With RPBE + Boltzmann transport, we obtain for Cu3Au-type Ir$_{3}$Sc (remark: the same calculation in r2SCAN missed its lab check) a phonon-limited resistivity at 295 K of 23.0 μΩ cm and a phonon-limited resistivity at 373 K of 28.8 μΩ cm. Calculations on ZrP (space group Fm-3m) with PBEsol + Boltzmann transport (remark: the same calculation in r2SCAN missed its lab check) yield a phonon-limited resistivity at 295 K of 22.9 μΩ cm and a phonon-limited resistivity at 373 K of 29.5 μΩ cm.